We ran HSE06 hybrid DFT on hafnium on the gallium site near the interface of a-HfO<sub>2</sub> on a-InGa<sub>3</sub>Zn<sub>2</sub>O<sub>8</sub> (6.2 Å into the amorphous InGa3Zn2O8 from interface 1, at a site bonded to 5 O) (remark: one site in one model; shallow levels aren't counted) and found that its stable charge state across the a-InGa<sub>3</sub>Zn<sub>2</sub>O<sub>8</sub> band gap is 1 e.